Calculated properties

1. tungsten molybdenum silicide WMoSi (Pmmn, No. 59): mBEEF N(E) within ~0.2 eV of E_F 0.426 states/eV per atom
2. zinc-blende cobalt mononitride: SOGGA N(E) within ~0.2 eV of E_F 0.698 states/eV per atom, avg. Fermi velocity v_F 5.098 10⁵ m/s
3. ThCr2Si2-type As2LaNi2, +1.5% biaxial strain in the (001) plane: GGA-PBEsol N(E) within ~0.2 eV of E_F 0.410 states/eV per atom, strain energy 3.985 meV per atom, average in-plane stress (σ_xx + σ_yy)/2 (tensile > 0) 2.527 GPa
4. calcium copper phosphide CaCu4P2 (R-3m, No. 166): DFT-LDA N(E) within ~0.2 eV of E_F 0.207 states/eV per atom
5. Mn-Fe-Ni compound MnFe2Ni (R-3m, No. 166): BEEF-vdW N(E) within ~0.2 eV of E_F 1.009 states/eV per atom, avg. Fermi velocity v_F 2.691 10⁵ m/s, spin polarization ratio near the Fermi energy -32.82 %, maximum spin magnetic moment on a single atom 2.906 μ_B
6. Ti-Pd compound TiPd4 (I4/m, No. 87), on the lattice of TiCu4: LAK N(E) within ~0.2 eV of E_F 0.793 states/eV per atom
7. lead germanide PbGe3 (I-42d, No. 122): HSE N(E) within ~0.2 eV of E_F 0.023 states/eV per atom, polycrystalline shear modulus in the Voigt-Reuss-Hill approximation 37.87 GPa, Hill Young's modulus E_H 92.30 GPa, C11 91.57 GPa, C12 35.41 GPa, C13 37.02 GPa
8. Y-Rh-Zn compound YRh2Zn3 (P6/mmm, No. 191): HSE N(E) within ~0.2 eV of E_F 0.438 states/eV per atom
9. Ta-V compound Ta5V (P-3m1, No. 164): DFT-LDA (remark: doubtful) N(E) within ~0.2 eV of E_F 1.398 states/eV per atom
10. Au2CuS4Sb (I-42m, No. 121), on the lattice of Ag2CuSbS4: HSE N(E) within ~0.2 eV of E_F 0.027 states/eV per atom
11. Hf-Mn-Ga compound Hf2Mn3Ga (R-3m, No. 166): r²SCAN N(E) within ~0.2 eV of E_F 0.782 states/eV per atom
12. InRhPdZn (F-43m): WC N(E) within ~0.2 eV of E_F 0.491 states/eV per atom, avg. Fermi velocity v_F 5.370 10⁵ m/s
13. Mo-Ag-Cu compound Mo2Ag2Cu (I4mm, No. 107), +2.4% uniaxial strain along [001], other dimensions held: vdW-DF-cx N(E) within ~0.2 eV of E_F 0.715 states/eV per atom, strain energy 6.365 meV per atom, uniaxial stress (+ tensile, − compressive) 5.001 GPa
14. Rh-Pd compound Rh3Pd (I4/mmm, No. 139): rSCAN N(E) within ~0.2 eV of E_F 1.515 states/eV per atom, avg. Fermi velocity v_F 3.469 10⁵ m/s
15. Ru-Rh-Pt-Al compound RuRhPtAl3 (Amm2, No. 38), +1.5% biaxial strain in the (001) plane: r²SCAN N(E) within ~0.2 eV of E_F 0.214 states/eV per atom, strain energy 6.975 meV per atom, average in-plane stress (σ_xx + σ_yy)/2 (tensile > 0) 5.306 GPa
16. LaPdP (I41md): DFT-LDA N(E) within ~0.2 eV of E_F 0.450 states/eV per atom
17. ordered Mg0.25Hg0.75O (Cmmm, No. 65): HSE N(E) within ~0.2 eV of E_F 0.056 states/eV per atom
18. NiB (Cmcm): WC N(E) within ~0.2 eV of E_F 0.290 states/eV per atom, avg. Fermi velocity v_F 4.426 10⁵ m/s
19. Cu2GeSb2SiZr2 (P-4m2, No. 115): OFR2 N(E) within ~0.2 eV of E_F 0.204 states/eV per atom
20. ordered Zr0.25Ti0.75Si (Cm, No. 8), +2% uniaxial strain along [100]: r²SCAN N(E) within ~0.2 eV of E_F 0.358 states/eV per atom, strain energy 3.193 meV per atom, uniaxial stress (+ tensile, − compressive) 3.299 GPa
21. Pt-Au-Cu compound Pt4AuCu (P4/mmm, No. 123): vdW-DF2 N(E) within ~0.2 eV of E_F 1.205 states/eV per atom
22. C2N3Nb3Ta2 (P-6m2, No. 187), on the lattice of Ta2Mo3C2N3: vdW-DF-cx N(E) within ~0.2 eV of E_F 0.403 states/eV per atom
23. A7 elemental antimony, -1% biaxial strain in the (11-20) plane: HSE (remark: doubtful: the k-mesh, or the interpolation on it, may be too coarse) N(E) within ~0.2 eV of E_F 0.051 states/eV per atom
24. Ga3Pt2 (P-3m1): rSCAN N(E) within ~0.2 eV of E_F 0.231 states/eV per atom